Calculated properties

compound  space group  functional  DOS within ~0.2 eV of EF [states/eV per atom]
SnAl3IrY3Ge  P-6  r²SCAN+SOC  0.254
Cu3InSe6  Cmmm  hybrid DFT (HSE06)  0.491